Simulation summary

We ran r2SCAN on the (100) surface of Pd8InSb2 (space group C2/m) and found that its surface energy γ is 0.96 J m-2.
When tetragonal Zn₃HgS₄ (space group I4̄2m, No. 121) is calculated with r²SCAN+rVV10, the E_form is -0.78 eV/atom.
We ran r2SCAN on a S interstitial defect in rhombohedral MoZr₄C₅ (space group R3̄m, No. 166) (remark: with one C atom pushed out of its site) and found that its relaxation volume of one S interstitial is 29.1 Å^3.
When orthorhombic ErSeI (space group Pmmn, No. 59) is calculated with r²SCAN+D4, the E_form is -1.95 eV/atom.
We ran r2SCAN on Sr3Zr2O7 (space group I4/mmm) and found that its net magnetization is 0.00 μ_B/atom.
When a tetragonal BiSnLa(001) slab (space group P4/nmm, No. 129) is calculated with r²SCAN+rVV10, the surface energy γ is 0.58 J m-2.
When tetragonal ErRbTe₄ (space group P4/nbm, No. 125) is calculated with r2SCAN (remark: 4f moments left out), the net magnetization is 0.00 μ_B/atom.
When orthorhombic InHg₂CuS₄ (space group Pmn2₁, No. 31) is calculated with HSE06, the calculated lowest direct bandgap is 0.75 eV.
When a tetragonal AgPd₂Ca(100) slab (space group I4/mmm, No. 139) is calculated with PBEsol, the surface energy γ is 1.09 J m-2.
We ran r2SCAN on a monoclinic Pd₄Ni₃(111) slab (space group C2/m, No. 12) and found that its surface energy γ is 1.77 J m-2.
We ran r2SCAN on tetragonal W₄Nb₄Ta (space group I4/mmm, No. 139) and found that its bulk modulus is 233 GPa.
When the (010) surface of Zn3SeS2 (space group Cc) is calculated with r²SCAN+rVV10, the χ (semilocal DFT) is 3.78 eV and the semilocal ionization energy is 6.16 eV.
We ran HSE06 on trigonal CuYTe₂ (space group P3m1, No. 156) and found that its calculated lowest direct bandgap is 2.10 eV.
When Sr4CaO5 (space group R-3m) is calculated with r2SCAN, the net magnetization is 0.00 μ_B/atom.
We ran r²SCAN+U with independent particles and HSE06's gap, at 589 nm on orthorhombic VY₃O₆ (space group Cmc2₁, No. 36) (gap: HSE06, wavelength: 589, thickness: 500) and found that its refractive index n at 589 nm (below the direct band gap) is 2.01 and its birefringence at 589 nm (if below the direct band gap) is 0.060.
We ran LDA on trigonal AlWSi (space group P3₂12, No. 153) and found that its net magnetization is 0.00 μ_B/atom.
When monoclinic NbCrS₅ (space group P2₁/m, No. 11) is calculated with r²SCAN+rVV10, the interlayer sliding barrier is 4.77 meV/Å² and the barrier height for layer gliding (at the higher-barrier gap where there are two) is 4.77 meV/Å².
We ran r²SCAN+D4 on a monoclinic Bi₃SbS₆(101̄) slab (space group P2₁/m, No. 11) and found that its surface energy γ is 0.31 J m-2.
When hexagonal Ni₅Ca (space group P6/mmm, No. 191) (no spin) is calculated with r2SCAN, the D_calc is 6.97 g/cm³, the cohesive energy is 4.27 eV/atom and the DOS at EF is 1.229 per eV per atom. Experimentally, Ni5Ca (P6/mmm) has a density of 6.5 g/cm³.
When MnFeB (space group C2/m) is calculated with r2SCAN, the specific surface energy of the easiest face in its most favourable termination is 2.31 J m-2 and the work function ϕ of the energetically favoured termination of the easiest-to-form crystal face is 3.92 eV.
We ran r2SCAN on the (010) surface of CaPd4P3 (space group Pnma) and found that its vacuum work function is 4.47 eV.
We ran r2SCAN on the (105) surface of AgZnGaSe3 (space group I-42d) and found that its surface energy γ is 0.38 J m-2.
We ran RPBE on a tetragonal Ga₂Mn₆N(001) slab (space group P4/mmm, No. 123) (remark: relaxed again to a volume 10% smaller than its try's) and found that its RPBE-calculated hydrogen adsorption energy ΔE_H* is -0.23 eV, its RPBE-calculated nitrogen adsorption energy ΔE_N* is -0.28 eV and its RPBE adsorption energy of H relative to that of N is 0.05 eV.
We ran r²SCAN+U on rhombohedral Ni₈GaSn₈O₄₈B₁₅ (space group R3, No. 146) and found that its modulus of rigidity (G) is 87 GPa and its elastic modulus (E) is 223 GPa.
We ran r²SCAN+rVV10 on orthorhombic TiRb₂Te₂Se (space group Cmc2₁, No. 36) and found that its E_form is -1.18 eV/atom.
We ran HSE06 on orthorhombic ZnLa₂O₄ (space group Cmce, No. 64) and found that its calculated lowest direct bandgap is 3.12 eV.
We ran r2SCAN on the (011) surface of YNiCu (space group Cmcm) (no spin) and found that its surface energy γ is 1.25 J m-2.
When tetragonal Al₇CuSr₂ (space group P4mm, No. 99) is calculated with r²SCAN+rVV10, the D_calc is 3.40 g/cm³, the formation energy ΔEcp relative to the most competing phases is 7 meV per atom, the cohesive energy is 3.71 eV/atom and the DOS at EF is 0.27 per eV per atom.
We ran r2SCAN on La2IrGe2 (space group C2/m) and found that its D_calc is 8.59 g/cm³, its formation energy ΔEcp relative to the most competing phases is 51 meV per atom, its cohesive energy is 5.45 eV/atom and its DOS at EF is 0.52 per eV per atom.
When hexagonal CdRhCe (space group P6̄2m, No. 189) is calculated with r2SCAN, the E_form is -0.58 eV/atom.
We ran G0W0@r²SCAN, with the vacuum from r²SCAN on the (0001) surface of Li2Cd3O4 (space group R-3m) (against: water) and found that its ionization energy (G0W0) is 4.80 eV and its EA (G0W0) is 2.74 eV.
When Ga5As3Te3 (space group Cm) is calculated with HSE06, the calculated lowest direct bandgap is 0.86 eV and the calculated band gap including spin-orbit coupling is 0.72 eV.